Simulation summary

* cubic HfRhRuZr [F-43m, no. 216]: DFT-r2SCAN permittivity at 633 nm (ε1) -0.12, permittivity at 633 nm (ε2) 14
* orthorhombic CaMg2Pt [Cmcm, no. 63]: DFT-r2SCAN permittivity at 633 nm (ε1) -11, permittivity at 633 nm (ε2) 10
* tetragonal Ni4P2Tm [P42/mnm, no. 136]: DFT-r2SCAN permittivity at 633 nm (ε1) -3.6, permittivity at 633 nm (ε2) 14
* orthorhombic CuGeZr [Pnma, no. 62]: DFT-r2SCAN permittivity at 633 nm (ε1) 7.2, permittivity at 633 nm (ε2) 20
* rhombohedral Al3GeSr2 [R-3m, no. 166]: DFT-r2SCAN permittivity at 633 nm (ε1) -11, permittivity at 633 nm (ε2) 19
* PtAg3 [P4/mmm]: DFT-r2SCAN permittivity at 633 nm (ε1) -11, permittivity at 633 nm (ε2) 14
* Nb9Pt4Ge [I4/mcm]: DFT-r2SCAN permittivity at 633 nm (ε1) -3.3, permittivity at 633 nm (ε2) 33
* monoclinic CNTi6 [C2/m, no. 12]: DFT-r2SCAN permittivity at 633 nm (ε1) 1.4, permittivity at 633 nm (ε2) 19
* cubic Ag6AlCa12 [Im-3, no. 204]: DFT-r2SCAN permittivity at 633 nm (ε1) -9.8, permittivity at 633 nm (ε2) 10
* orthorhombic scandium monogermanide [Cmcm, no. 63]: DFT-r2SCAN permittivity at 633 nm (ε1) 5.9, permittivity at 633 nm (ε2) 13
* orthorhombic La3Mg2Zn [Cmmm, no. 65]: DFT-r2SCAN permittivity at 633 nm (ε1) -7.0, permittivity at 633 nm (ε2) 20
* CaLa3Pt8 [R3m]: DFT-r2SCAN permittivity at 633 nm (ε1) -4.2, permittivity at 633 nm (ε2) 22
* Sc2Hf3Al [Cmmm]: DFT-r2SCAN permittivity at 633 nm (ε1) -6.9, permittivity at 633 nm (ε2) 17
* cubic AuIn12La4 [Im-3m, no. 229]: DFT-r2SCAN permittivity at 633 nm (ε1) -16, permittivity at 633 nm (ε2) 21
* tetragonal Ca3In4La [P4/mmm, no. 123]: DFT-r2SCAN permittivity at 633 nm (ε1) -9.2, permittivity at 633 nm (ε2) 18
* monoclinic Ag5Ba2Ga4 [C2/m, no. 12]: DFT-r2SCAN permittivity at 633 nm (ε1) -2.7, permittivity at 633 nm (ε2) 18
* Y2CoAl8 [P4/mmm]: DFT-r2SCAN permittivity at 633 nm (ε1) 6.1, permittivity at 633 nm (ε2) 25
* hexagonal Rh9Si2Sn3Zr3 [P-62m, no. 189]: DFT-r2SCAN permittivity at 633 nm (ε1) 4.3, permittivity at 633 nm (ε2) 19
* La2Cu2SnGe [P-6m2]: DFT-r2SCAN permittivity at 633 nm (ε1) 1.7, permittivity at 633 nm (ε2) 15
* orthorhombic Cu6Ga6Y [Immm, no. 71]: DFT-r2SCAN permittivity at 633 nm (ε1) -2.9, permittivity at 633 nm (ε2) 26
* Mn3ZnC [Pm-3m]: DFT-r2SCAN permittivity at 633 nm (ε1) 5.2, permittivity at 633 nm (ε2) 16
* CeMg3 [Fm-3m]: DFT-r2SCAN permittivity at 633 nm (ε1) -5.0, permittivity at 633 nm (ε2) 22
* rhombohedral BiSSc2 [R-3m, no. 166]: DFT-r2SCAN permittivity at 633 nm (ε1) 5.2, permittivity at 633 nm (ε2) 17
* tetragonal IrTi2Zn [P4/mmm, no. 123]: DFT-r2SCAN permittivity at 633 nm (ε1) 0.48, permittivity at 633 nm (ε2) 25
* Y3Pd3Cu [Imm2]: DFT-r2SCAN permittivity at 633 nm (ε1) -2.8, permittivity at 633 nm (ε2) 14
* Y3Mg3IrZn2 [P-62m]: DFT-r2SCAN permittivity at 633 nm (ε1) -5.7, permittivity at 633 nm (ε2) 13
* Y2IrPdC [P4/mmm]: DFT-r2SCAN permittivity at 633 nm (ε1) -0.49, permittivity at 633 nm (ε2) 13
* monoclinic CoLaY [P21/m, no. 11]: DFT-r2SCAN permittivity at 633 nm (ε1) -0.13, permittivity at 633 nm (ε2) 18
* rhombohedral CuSSeZn [R3m, no. 160]: DFT-r2SCAN permittivity at 633 nm (ε1) 0.29, permittivity at 633 nm (ε2) 0.80
* tetragonal AuCaGe2Pt [P4/nmm, no. 129]: DFT-r2SCAN permittivity at 633 nm (ε1) -7.1, permittivity at 633 nm (ε2) 15
* orthorhombic InMgPdZn [Pmmm, no. 47]: DFT-r2SCAN permittivity at 633 nm (ε1) -18, permittivity at 633 nm (ε2) 15
* tetragonal GaSr2Zn7 [P-4m2, no. 115]: DFT-r2SCAN permittivity at 633 nm (ε1) -15, permittivity at 633 nm (ε2) 19